{"compound": "Co4 Ga1", "space_group": "I4/m, tetragonal", "system": "nonmagnetic calculation", "method": "RPA@PBEsol", "remark": "doubtful: it includes the strain energy of another functional's geometry", "energy relative to the ferromagnetic start [meV per Co atom]": 153.2}
{"compound": "ordered Ta0.75Nb0.25Co2Ga", "space_group": "Pm-3m, cubic", "system": "nonmagnetic calculation", "method": "r2SCAN", "remark": "doubtful: it includes the strain energy of another functional's geometry", "energy relative to the ferromagnetic start [meV per Co atom]": 323.7}
{"compound": "Co2 Pt5 Zr1", "space_group": "I4/mmm, tetragonal", "system": "opposite spins on successive (110) layers", "method": "HSE12s", "remark": "doubtful: it includes the strain energy of another functional's geometry", "energy relative to the ferromagnetic start [meV per Co atom]": 12.60}
{"compound": "Co3 Pd1", "space_group": "P-6m2, hexagonal", "system": "nonmagnetic calculation", "method": "r2SCAN", "remark": "doubtful: it includes the strain energy of another functional's geometry", "energy relative to the ferromagnetic start [meV per Co atom]": 673.8}
{"compound": "Au2 Co1 In1 Sn1", "space_group": "P3m1, trigonal", "system": "nonmagnetic calculation", "method": "LDA", "remark": "doubtful: it includes the strain energy of another functional's geometry", "energy relative to the ferromagnetic start [meV per Co atom]": -10.64}
{"compound": "epsilon-tricobalt nitride", "system": "opposite spins on successive (0001) layers", "method": "LDA", "remark": "doubtful: it includes the strain energy of another functional's geometry", "energy relative to the ferromagnetic start [meV per Co atom]": 37.87}
{"compound": "Cl1 Co1 O3 Sr2", "space_group": "P4/nmm, tetragonal", "system": "nonmagnetic calculation", "method": "r2SCAN", "remark": "doubtful: the run may have ended in a false, metastable or unconverged electronic or spin state", "energy relative to the ferromagnetic start [meV per Co atom]": 2.45}
{"compound": "Ca1 Co1 S6 Sr2", "space_group": "P21/c, monoclinic", "system": "nonmagnetic calculation", "method": "HSEsol", "remark": "doubtful: it includes the strain energy of another functional's geometry", "energy relative to the ferromagnetic start [meV per Co atom]": -152.1}
{"compound": "Co8 Ta3 W1", "space_group": "R3m, rhombohedral", "system": "nonmagnetic calculation", "method": "LDA", "remark": "doubtful: it includes the strain energy of another functional's geometry", "energy relative to the ferromagnetic start [meV per Co atom]": -0.74}
{"compound": "D019 WCo3", "system": "opposite spins on successive (0001) layers", "method": "r2SCAN", "remark": "doubtful: it includes the strain energy of another functional's geometry", "energy relative to the ferromagnetic start [meV per Co atom]": 29.86}
{"compound": "C1 Co1 Sc1", "space_group": "P42/mmc, tetragonal", "system": "opposite spins on successive (100) layers", "method": "LDA", "remark": "doubtful: it includes the strain energy of another functional's geometry", "energy relative to the ferromagnetic start [meV per Co atom]": 7.12}
{"compound": "CsCl-type cobalt monosilicide", "space_group": "Pm-3m, cubic", "system": "opposite spins on successive (001) layers", "method": "r2SCAN", "remark": "doubtful: it includes the strain energy of another functional's geometry", "energy relative to the ferromagnetic start [meV per Co atom]": 101.1}